DFT results

Crystal, Symmetry, Case, Theory, Remark, Result, measured
monoclinic Sr2ZnO3 (strontium zinc oxide), C2/c, "(001)-oriented surface, 17.7 Å film", PBEsol, -, CBM depth below vacuum 2.3 eV, -
hexagonal Ni7Ge4 (nickel germanide), P-6m2, "neutral Ge vacancy (VGe) (10-fold site), 33-atom cell, Ni-rich", PBEsol, -, defect formation enthalpy ΔHf 0.5 eV, -
hexagonal MnCoGe, P63/mmc, -, PBEsol+DMFT, -, largest long-lived d-shell local moment in the paramagnetic state 3.139 Bohr magnetons; largest unscreened (instantaneous) d-shell local moment 3.381 Bohr magnetons, -
monoclinic Hf2RuSi2 (hafnium ruthenium silicide), C2/m, "(010)-oriented surface, 4.0 Å film", r2SCAN, -, specific surface energy 2.5 J m⁻², -
monoclinic SrScCuTe3 (strontium scandium copper telluride), P21/m, "neutral Te vacancy (VTe) (4-fold site), 24-atom cell", r2SCAN, -, average nearest-neighbor outward relaxation at the defect site -0.375 Å; largest displacement magnitude among host-lattice atoms 1.243 Å, -
hexagonal Y3RhGa3Sn2 intermetallic, P-62m, "(10-10)-oriented surface, 6.2 Å film", PBEsol, -, specific surface energy 1.0 J m⁻², -
triclinic Ca2Pt2Ga intermetallic, P-1, "Li-for-Ga substitution (LiGa), 1 in 6", r2SCAN, -, mean density of states in a window of roughly ±0.4 eV centred on EF 0.354 states/eV per atom, -
(11-20) trigonal La3P2S surface, P-3m1, 8.4 Å film, TM, -, mean density of states in a window of roughly ±0.2 eV centred on EF 0.471 states/eV per atom, -
TaNb2, Cmmm, "(010) surface, 20.8 Å film", r²SCAN+SOC, -, specific surface energy 2.5 J m⁻², -
CaPt2O4, P42/mmc, "neutral N interstitial, 28-atom cell", mBEEF, -, mean density of states in a window of roughly ±0.4 eV centred on EF 0.387 states/eV per atom, -
15R-SiC, R3m, "Se substituting for Si (site 3 of 5), 1 in 35", GFN1-xTB (tight binding), doubtful, calculated widest gap in the density of states around EF 1.117 eV, "undoped SiC (15R, R3m): band gap 3.02 eV"
trigonal AuAg4In intermetallic, P3m1, -, PBEsol, -, cell volume per atom 18 Å³ per atom, -
rhombohedral KMg2Cd2As3 (potassium magnesium cadmium arsenide), R-3m, "(11-20)-oriented surface, 11.0 Å film", LDA, -, CBM depth below vacuum 3.9 eV, -
rhombohedral CoCu intermetallic, R-3m, "(11-20)-oriented surface, 7.4 Å film", rev-vdW-DF2, doubtful: it includes the strain energy of another functional's geometry, specific surface energy 2.3 J m⁻², -
tetragonal ZrIr2Ni intermetallic, P4/mmm, "Hf-for-Zr substitution (HfZr), 25% Hf", r2SCAN, -, lattice parameter a 3.926 Å; cell length c 3.806 Å; average of the 12 shortest interatomic distances from the doping site 2.743 Å; change in average atomic volume -0.280 %, -
orthorhombic KP (potassium phosphide), P212121, "(100)-oriented surface, 15.0 Å film", HSE06, doubtful: the gap is so narrow that the bands may be crossed or inverted, calculated VBM–CBM gap 0.0 eV, -
tetragonal Ca2RuNiGe2 (calcium ruthenium nickel germanide), P-4m2, "Fe-for-Ru substitution (FeRu), 1 in 4", HSE06, -, mean density of states in a window of roughly ±0.4 eV centred on EF 0.377 states/eV per atom; spin polarization ratio near the Fermi energy -11.23 %; M_tot per cell 2.684 Bohr magnetons; highest spin moment of any atom 3.035 Bohr magnetons, -
monoclinic Co3CuNi intermetallic, Cm, -, EAM (force field), -, cell volume per atom 11 Å³ per atom, -
orthorhombic LaRhAl2 intermetallic, Cmcm, "(110)-oriented surface, 11.8 Å film", r2SCAN, -, mean density of states in a window of roughly ±0.2 eV centred on EF 0.697 states/eV per atom, -
monoclinic MgSn4ZnO6 (magnesium tin zinc oxide), Cm, "2D slab, 1 layer", r²SCAN+D3(BJ), -, enthalpy of formation -1.4 eV per atom, -
orthorhombic Hg6Zn5CdSe4Te8, Fmm2, -, SOGGA, doubtful: it includes the strain energy of another functional's geometry, enthalpy of formation -0.3 eV per atom, -
orthorhombic CaNi5Al7 intermetallic, Imm2, "neutral Ca-on-Al antisite defect (CaAl) (next to 6 Al and 4 Ni), 26-atom cell", HSE06, -, mean density of states in a window of roughly ±0.4 eV centred on EF 0.352 states/eV per atom, -
tetragonal TiNbSi2As2, P4mm, "Mn-for-Ti substitution (MnTi), 1 in 4", r2SCAN, -, lattice parameter a 3.476 Å; cell length c 7.851 Å; average of the 9 shortest interatomic distances from the doping site 2.638 Å; change in average atomic volume -0.726 %, -
orthorhombic Sr2PdO4 (strontium palladium oxide), Pbam, "(010)-oriented surface, 14.6 Å film", HSE06, -, mean nearest-neighbour distance 2.129 Å; film thickness (nucleus to nucleus) 13.49 Å; shortest interatomic distance d_min 1.998 Å, -